First-principles data

Calculations on an O atom (neighbours In at 2.07 Å (which has 4 O), In at 2.13 Å (5 O), In at 2.13 Å (5 O); 2.58 Å from the defect) at an O vacancy holding one H (charge 0; as H on metal; the missing O was bonded to 3 In and 1 Ga; nearest metals In at 1.9 Å, Zn at 2.1 Å, In at 2.3 Å, Ga at 3.0 Å and Ga at 3.5 Å) in amorphous InGaZnO4 of low density (5.53 g/cm³) with LAK on r²SCAN geometries (remark: a learned potential made the glass; this form is never the stable one in HSE06) yield a net s spin on the atom (in its PAW sphere) of 0.010 electrons and a net p spin on the atom (in its PAW sphere) of 0.056 electrons.
Calculations on a Zn atom (neighbours O at 1.89, 2.00, 2.01 and 2.02 Å; nearest metal Zn at 2.82 Å; 2.85 Å from the defect) at interstitial H (charge 0; as H on metal; nearest metals Zn at 1.7 Å, Zn at 1.7 Å, Zn at 2.5 Å, Zn at 2.9 Å and Zn at 3.0 Å) in amorphous In-Zn oxide (In:Zn = 1:5) with HSE06 on r²SCAN geometries (remark: a learned potential made the glass; the structure isn't a minimum in HSE06; this form is never the stable one in HSE06) yield a net s spin on the atom (in its PAW sphere) of -0.002 electrons, a net p spin on the atom (in its PAW sphere) of -0.002 electrons and a net d spin on the atom (in its PAW sphere) of 0.001 electrons.
Calculations on a Zn atom (neighbours O at 1.94, 1.97, 2.01 and 2.08 Å; nearest metal Zn at 2.86 Å; 4.21 Å from the defect) at interstitial H (charge 0; as H on metal; nearest metals Zn at 1.7 Å, Zn at 1.8 Å, Zn at 3.0 Å, Zn at 3.2 Å and Zn at 3.3 Å) in amorphous Ga-Zn oxide (Ga:Zn = 1:5) with HSE06 on r²SCAN geometries (remark: a learned potential made the glass; this form is never the stable one in HSE06) yield a net s spin on the atom (in its PAW sphere) of -0.002 electrons, a net p spin on the atom (in its PAW sphere) of 0.000 electrons and a net d spin on the atom (in its PAW sphere) of 0.005 electrons.
With LAK on r²SCAN geometries, we obtain for an In atom (neighbours O at 2.07, 2.08, 2.13 and 2.23 Å; nearest metal In at 2.86 Å; 4.76 Å from the defect) at an O vacancy (charge +1; the missing O was bonded to 2 In and 2 Zn; nearest metals Zn at 2.1 Å, Zn at 2.2 Å, In at 2.3 Å, In at 2.6 Å and Zn at 3.3 Å) in amorphous In-Zn oxide (In:Zn = 1:2) (remark: a learned potential made the glass; it may ionize in a larger cell; this form is never the stable one in HSE06) a net s spin on the atom (in its PAW sphere) of 0.059 electrons, a net p spin on the atom (in its PAW sphere) of 0.055 electrons and a net d spin on the atom (in its PAW sphere) of 0.011 electrons.
Calculations on an O atom (neighbours Ga at 1.84 Å (which has 4 O), Zn at 1.90 Å (3 O), Zn at 1.93 Å (4 O); 2.9 Å from the defect) at an O vacancy (charge +1; the missing O was bonded to 1 Ga and 2 Zn; nearest metals Ga at 1.6 Å, Zn at 1.9 Å, Zn at 1.9 Å, Zn at 3.4 Å and Zn at 3.5 Å) in a-Ga-Zn-O (cation ratio Ga:Zn = 1:1) with r2SCAN (remark: a learned potential made the glass; this form is never the stable one in HSE06) yield a net s spin on the atom (in its PAW sphere) of 0.005 electrons and a net p spin on the atom (in its PAW sphere) of 0.030 electrons.
With LAK on r²SCAN geometries, we obtain for a Zn atom (neighbours O at 1.85, 1.90 and 2.00 Å; H at 1.81 Å; nearest metal Zn at 2.83 Å; 1.81 Å from the defect) at interstitial H (charge 0; as H on metal; nearest metals Zn at 1.8 Å, Zn at 1.8 Å, Zn at 2.1 Å, Zn at 2.4 Å and Ga at 3.0 Å) in amorphous phase of In-Ga-Zn-O with 1:3:6 cation stoichiometry (remark: a learned potential made the glass; the structure isn't a minimum in HSE06; this form is never the stable one in HSE06) a net s spin on the atom (in its PAW sphere) of -0.005 electrons, a net p spin on the atom (in its PAW sphere) of 0.014 electrons and a net d spin on the atom (in its PAW sphere) of 0.040 electrons.
Calculations on a Ga atom (neighbours O at 1.89, 1.91, 1.92, 1.97 and 2.07 Å; nearest metal Ga at 2.86 Å; 4.48 Å from the defect) at an O vacancy (charge +1; the missing O was bonded to 3 Ga; nearest metals Ga at 1.8 Å, Ga at 2.1 Å, Ga at 3.0 Å, Ga at 3.2 Å and Ga at 3.3 Å) in glassy Ga2O3 with HSE06 on r²SCAN geometries (remark: a learned potential made the glass; this form is never the stable one in HSE06) yield a net s spin on the atom (in its PAW sphere) of 0.001 electrons, a net p spin on the atom (in its PAW sphere) of 0.001 electrons and a net d spin on the atom (in its PAW sphere) of 0.000 electrons.
With r2SCAN, we obtain for an O atom (neighbours Ga at 1.86 Å (which has 4 O), In at 2.14 Å (5 O), In at 2.24 Å (7 O), In at 2.26 Å (4 O); 2.97 Å from the defect) at an O vacancy (charge +1; the missing O was bonded to 2 In and 1 Ga; nearest metals In at 1.8 Å, In at 2.1 Å, Ga at 2.6 Å, Ga at 3.2 Å and Ga at 3.4 Å) in amorphous In-Ga oxide (In:Ga = 2:1) (remark: a learned potential made the glass; this form is never the stable one in HSE06) a net s spin on the atom (in its PAW sphere) of 0.005 electrons and a net p spin on the atom (in its PAW sphere) of 0.036 electrons.
With r2SCAN, we obtain for a Ga atom (neighbours O at 1.77, 1.83 and 1.83 Å; H at 1.73 Å; nearest metal Zn at 2.73 Å; 1.73 Å from the defect) at an O vacancy holding two H (charge +1; as two H on metals; the missing O was bonded to 2 Ga and 1 Zn; nearest metals Zn at 1.8 Å, Ga at 1.9 Å, Ga at 2.2 Å, Ga at 3.0 Å and Ga at 3.3 Å) in amorphous Ga-Zn oxide (Ga:Zn = 2:1) (remark: a learned potential made the glass; the structure isn't a minimum in HSE06; this form is never the stable one in HSE06) a net s spin on the atom (in its PAW sphere) of -0.001 electrons, a net p spin on the atom (in its PAW sphere) of 0.023 electrons and a net d spin on the atom (in its PAW sphere) of 0.021 electrons.